First-principles data

According to PBEsol, monoclinic MnCo₃B₄ (Pm, monoclinic) has a mean distance from Co to its 7 nearest neighbours of 2.101 Å and a mean distance from Mn to its 7 nearest neighbours of 2.123 Å.